{"compound": "Ni at the bcc Mo Σ19 (116)[1-10] symmetric tilt boundary", "system": "one solute atom per 0.61 nm²", "method": "RPBE", "remark": "the same calculation in r2SCAN missed its lab check", "segregation energy from a substitutional site in bulk Mo (negative if bound) (most stable site) [eV]": -1.51}